Calculated properties

Calculations on an I atom occupying a Br lattice site (I_Br) in cubic Fr2ScTlBr6 (francium scandium thallium bromide) (Fm-3m) (1 of 24 replaced) with r2SCAN+rVV10+SOC yield a substitution energy E_sub of 0.65 eV.